| Compound | Symmetry | System | Method | Average outward relaxation of the first-neighbor shell around the defect [Å] | Maximum displacement of a host atom from its unrelaxed position [Å] |
|---|---|---|---|---|---|
| monoclinic Ta3TiC3Si | Cm, #8 | neutral Va(C) defect (next to 4 Ta and 1 Ti), 24-site supercell | GGA-PBEsol | 0.027 | 0.106 |
| triclinic In3Ga2Al2As7 | P1, #1 | neutral As(Al) defect (site 1 of 2), 28-site supercell | r²SCAN | 0.134 | 0.149 |